BiInS2 in P21/m by r²SCAN+rVV10 => first-neighbor distance r(In–S) 2.61 angstrom, first-neighbor distance r(Bi–S) 2.62 angstrom
Ag2Cu2O3 in I41/amd by r²SCAN => average spin moment per Cu atom including induced moments 0.85 Bohr magnetons
Rb$_3$Mn$_2$Cl$_9$ in C2/c by r²SCAN+U+rVV10 => E$_{form}$ -1.7 eV per atom
TaAl$_{14}$ in P4$_2$/mnm by r²SCAN => avg. Bader charge (Ta) -1.39 e, avg. Bader charge (Al) 0.10 e
BaSrBiSbO6 in F-43m by r²SCAN shifted to the HSE06 gap => direct-transition absorption onset at α = 10 × 10⁴ cm⁻¹ 4.07 eV, direct optical absorption coefficient α at λ = 589 nm 0.00 per μm, ideal solar cell efficiency η (thickness L = 0.5 μm, direct absorption) 0.0 %
La$_2$CuRhO$_6$ in P-1 by r²SCAN+U => E$_{form}$ -2.4 eV per atom
ScUTe3 in Cmcm by r²SCAN+rVV10 => n(Sc 3d) per atom summed over filled states 1.7, mean energy of the filled scandium 3d states measured from the Fermi level -2.98 eV, n(U 6d) per atom summed over filled states 2.2, n(U 5f) per atom summed over filled states 3.2, mean energy of the filled uranium 5f states measured from the Fermi level -0.51 eV, n(Te 5s) per atom summed over filled states 1.7
ScPtGaSi in C2/m by r²SCAN => plasma frequency ω$_p$ 3.63 eV, rms electron group velocity at E$_F$ 5.40 ×10⁵ m/s, product of resistivity and mean free path 23.0 ×10⁻¹⁶ Ω m², lowest Drude plasma frequency 3.39 eV, maximum plasma energy ħω_p 3.90 eV, resistivity × MFP along the best axis 18.4 ×10⁻¹⁶ Ω m²
Sr$_9$In$_3$O$_2$ in P-3m1 by r²SCAN => avg. Bader charge (Sr) 1.23 e, avg. Bader charge (In) -2.48 e, avg. Bader charge (O) -1.56 e
SeI$_2$Cl$_6$ in C2/c by r²SCAN+rVV10 => E$_{hull}$ 63 meV per atom, crystal binding energy relative to isolated atoms 1.84 eV per atom, density 3.18 g/cm3, ΔE$_f$ with SOC -0.344 eV per atom
KSb$_2$Cl$_7$ in P-1 by r²SCAN+rVV10 => electron DOS mass m$_{de}$ 2.0 m₀, N$_c$ at 300 K 7.1e+19 per cm³, energy offset of the second conduction band from the first 0.18 eV, hole eff. mass 5.1 m₀, m$_{dh}$* 5.4 m₀, effective density of states in the valence band at 300 K 3.2e+20 per cm³
C$_4$H$_5$N$_3$ in C2/c by r²SCAN+rVV10 shifted to the HSE06 gap => principal index of refraction at λ = 589 nm with vibration direction 41° from c 1.55, n (λ = 589 nm, E at 11° to a) 1.98, refractive index n$_b$ at 589 nm 2.17
Sc$_2$Zr$_2$BiAs in I4mm by r²SCAN => first-neighbor distance r(Sc–As) 2.79 angstrom, closest Zr–Zr contact distance 2.90 angstrom, first-neighbor distance r(Sc–Bi) 2.96 angstrom
Fe3Pd12Al in P4/mmm by r²SCAN => average volume per atom 14 Å^3/atom
tetragonal copper nitroprusside (CuFe(NO)(CN)$_5$) by r²SCAN => electron mass m* in the basal (ab) plane 41 m₀
CaGa$_2$SnO$_6$ in R-3 by r²SCAN => K/μ 1.93, longitudinal sound velocity 6.34 km/s, transverse wave speed c$_T$ 3.51 km/s, Debye velocity 3.91 km/s, θ$_{Debye}$ 496 K, minimum lattice thermal conductivity 1.3 W/mK